DFT results

r2SCAN+rVV10 predicts that a 4-atom Ni cluster on α-cristobalite SiO2(101) with 4.9 single silanols per nm² (unreacted with the surface) (remark: this method missed its lab check; may include a change of the surface itself; rests on an intact structure that is metastable against reacting with the surface; the flat form isn't level) has an energy of the heaped or upright form less the flat-lying form of -0.29 eV.